Co5Si2B (I4/mcm) by r2SCAN, from the optical spectrum → free-carrier plasma frequency ωp 2.76 eV
Pu2ZnGa3 (P6/mmm) by r2SCAN, from the optical spectrum → free-carrier plasma frequency ωp 3.76 eV
Sc5GeTe4 (C2/m) by r2SCAN+rVV10, from the optical spectrum → free-carrier plasma frequency ωp 2.99 eV
BiPt2La4 (Cmcm) by r2SCAN+rVV10, from the optical spectrum → free-carrier plasma frequency ωp 2.09 eV